{"compound": "4H-carborundum", "system": "pair made of vanadium substituting for Si and interstitial F, 4H polytype, charge -1, spin 1/2, on the hexagonal site of Si, about Cs symmetry, nucleus: C with 3 Si at 1.83 to 1.90 Å and 1 V at 2.03 Å, 2.03 Å from the atom with the most spin, mean of 3 alike", "method": "HSE06", "remark": "a mean over unlike nuclei or directions", "isotropic HFCC for ¹³C [MHz]": -19.9, "dipolar part of the ¹³C hyperfine interaction, (A∥ − A_iso)/2 [MHz]": -1.74, "Voronoi spin population of the atom [electrons]": -0.031, "spin-up minus spin-down s occupation in the atom's PAW sphere [electrons]": -0.004, "p contribution to the site's PAW-sphere spin magnetisation [electrons]": -0.025}
{"compound": "carbon (C)", "space_group": "Fd-3m, cubic", "system": "N_C-S_C, charge +2, spin 1/2, about C3v symmetry, nucleus: C with 3 C at 1.52 to 1.53 Å and 1 S at 1.68 Å, 2.95 Å from the atom with the most spin, mean of 3 alike", "method": "DD-PBE0 on HSE06 geometries", "isotropic HFCC for ¹³C [MHz]": -6.02, "dipolar part of the ¹³C hyperfine interaction, (A∥ − A_iso)/2 [MHz]": 1.46, "Voronoi spin population of the atom [electrons]": 0.006}